Calculated properties

formula & symmetry & system & experimental value & method & remark & result \\
\hline
vacuum-separated HfO$_2$ (100) slab containing 8 cation planes and constructed from the tetragonal structure (space group P42/nmc) & - & hkl in the 3.6 × 3.6 × 5.2 Å cell setting, 1 HCl/37 Å² adsorbed on each face & - & r2SCAN on r2SCAN+rVV10 geometries & not checked against measurements & surface energy (mean of both faces, relative to the crystal and free HCl at 0 K) 0.6 J/m2; energy relative to the bulk monoclinic (P21/c) phase and free HCl at 0 K 307.4 meV per cation; energy of the crystal that it was cut from relative to the bulk monoclinic (P21/c) phase 147.5 meV per cation \\
W & Im-3m & (750) surface, unreconstructed, vicinal to (110) & W (Im-3m): mean surface energy = 2.8 J/m² (crystal-vapor) & RPBE on rescaled PBEsol geometries & not checked against measurements & surface energy 3.4 J/m2 \\
polar o-phase (Pca21) Hf$_{0.5}$Zr$_{0.5}$O$_2$ (011) film with 8 layers of metal ions and vacuum on both sides & - & [001] polar axis, Hf and Zr on alternating atomic planes, adsorption of 3 H$_2$O per face plus transfer of 1 H⁺ from the positive to the negative face in each 37 Å² cell & - & r2SCAN on r2SCAN+rVV10 geometries & not checked against measurements & surface energy (mean of both faces, relative to the crystal and free H2O at 0 K) -0.1 J/m2; energy relative to the bulk monoclinic (P21/c) phase and free H2O at 0 K 16.9 meV per cation; energy of the crystal that it was cut from relative to the bulk monoclinic (P21/c) phase 54.6 meV per cation \\
freestanding 6-cation-layer (-201) slab cleaved from bulk C2/m β-Ga$_2$O$_3$ & - & 2×1 slab supercell, top and bottom each binding 1 H$_2$O per 45 Å² cell, (hkl) in the 12.2 × 3.0 × 5.8 Å setting & - & r2SCAN+rVV10 & this method missed its lab check & surface energy (mean of both faces, relative to the crystal and free H2O at 0 K) 0.7 J/m2; energy change from the bare film (per H2O taken up, negative if favorable) -1.638 eV \\
isolated slab with 8 metal-atom layers built from bulk P21/c ZrO$_2$ in the (011) orientation & - & biaxially strained by -1.5%, no adsorbates & - & one-shot HSE06 on r2SCAN+rVV10 orbitals and geometries & not checked against measurements & surface energy (mean of both faces, relative to the equally strained crystal) 1.5 J/m2; energy relative to the bulk monoclinic (P21/c) phase without strain 450.0 meV per cation; energy of the equally strained crystal that it was cut from relative to the bulk monoclinic (P21/c) phase without strain 18.7 meV per cation \\
freestanding (210)-oriented brookite (Pbca) TiO$_2$ film 3 cation layers thick & - & pristine surface, indexed using lattice parameters 9.2, 5.4 and 5.1 Å & - & one-shot HSE06 on r2SCAN+rVV10 orbitals and geometries & not checked against measurements & surface energy (mean of both faces) 0.7 J/m2 \\
HfSi (110) surface & Pnma & outer planes as cut: Si/Si/Hf/Hf at depths of 0.0/0.3/0.7/1.2 Å, axes: 6.9 × 3.8 × 5.2 Å & - & r2SCAN+rVV10//rev-vdW-DF2 & not checked against measurements & surface energy (at mid-range chemical potentials) 2.2 J/m2 \\
free-standing fluorite (Fm-3m) CeO$_2$(110) slab with 8 cation layers & - & no adsorbates & - & r2SCAN on r2SCAN+rVV10 geometries & not checked against measurements & surface energy (mean of both faces) 1.2 J/m2; energy relative to the bulk cubic (fluorite, Fm-3m) phase 395.5 meV per cation; magnitude of the difference between its faces' vacuum levels 0.00 eV \\